First-principles data

| formula | space group | system | theory | result |
|---|---|---|---|---|
| Mo2PtSi2 | C2/m | using the CoMo2Si2 cell parameters | r²SCAN | average nearest-neighbor distance 2.314 Å; avg. NN distance at the Pt site (4 neighbors) 2.287 Å |
| cadmium metaniobate | C2/m | under biaxial strain of -3.6% in the (001) plane, other dimensions fixed | r²SCAN | average nearest-neighbor distance 1.885 Å; smallest first-neighbour distance of cadmium 2.209 Å; maximum first-shell Cd–neighbour separation r_max 2.319 Å |
| BaGe3O4 | P-62c | under biaxial strain of +2.4% in the (10-10) plane, other dimensions fixed | r²SCAN | average nearest-neighbor distance 2.032 Å; smallest first-neighbour distance of barium 2.773 Å; maximum first-shell Ba–neighbour separation r_max 2.920 Å |
| ordered SrIn0.75Al0.25 | Pmm2 | +1.2% [100]/[001] shear strain | r²SCAN | average nearest-neighbor distance 3.228 Å; smallest first-neighbour distance of aluminum 2.965 Å; maximum first-shell Al–neighbour separation r_max 2.965 Å |
| Zr4Ir7Ge6 | Im-3m | on the lattice of Zr4Co7Ge6 | r²SCAN | average nearest-neighbor distance 2.516 Å; mean first-shell distance ⟨R⟩ for the Ir site 2.452 Å |
| beta-O | R-3m | at 0.5 GPa | HSE06+D3 | average nearest-neighbor distance 1.210 Å; smallest first-neighbour distance of oxygen 1.210 Å; maximum first-shell O–neighbour separation r_max 1.210 Å |
| ClFeO4W | Pmmn | 90° spin spiral | rev-vdW-DF2 | average nearest-neighbor distance 1.877 Å |
| BIr3Zr | Pm-3m | using the SmIr3B cell parameters | GGA-PBEsol | average nearest-neighbor distance 2.279 Å; avg. NN distance at the Zr site (12 neighbors) 2.976 Å |
| Co6NiSi2Sn2 | P3m1 | using the Co6NiGe2Si2 cell parameters | r²SCAN | average nearest-neighbor distance 2.309 Å; mean first-shell distance ⟨R⟩ for the Sn site 2.565 Å |
| ordered Al0.5Ga0.5In3N3Sb | Cm | using the AlGaIn6N6As2 cell parameters | r²SCAN | average nearest-neighbor distance 2.108 Å; avg. NN distance at the Sb site (4 neighbors) 2.639 Å |
| Pt3S6Se4V2 | P3m1 | using the Nb2Pt3S6Se4 cell parameters | r2SCAN+D3(BJ) | average nearest-neighbor distance 2.440 Å; avg. NN distance at the V site (6 neighbors) 2.473 Å |
| In3Rh | P4_2/mnm | under biaxial strain of +2.25% in the (110) plane, other dimensions fixed | r²SCAN | average nearest-neighbor distance 2.693 Å; smallest first-neighbour distance of indium 2.659 Å; maximum first-shell In–neighbour separation r_max 2.826 Å |
| ScPtAuCu | Pmmm | +2.25% biaxial strain in the (001) plane, other dimensions held | r²SCAN | average nearest-neighbor distance 2.837 Å; smallest first-neighbour distance of copper 2.837 Å; maximum first-shell Cu–neighbour separation r_max 2.895 Å |
| Sr2Y4Au4ZnAgIn6 | Imm2 | on the lattice of Ca2Y4Au4ZnAgIn6 | r²SCAN | average nearest-neighbor distance 2.909 Å; avg. NN distance at the Sr site (11 neighbors) 3.247 Å |
| CsSbTe2 | R3m | +3.6% [0001]/[11-20] shear strain | HSE | average nearest-neighbor distance 3.244 Å; smallest first-neighbour distance of tellurium 3.075 Å; maximum first-shell Te–neighbour separation r_max 3.107 Å |
| Co4Ga3Pb | P4/mmm | on the lattice of Co4Ga3Ge | GGA-PBEsol | average nearest-neighbor distance 2.431 Å; avg. NN distance at the Pb site (8 neighbors) 2.679 Å |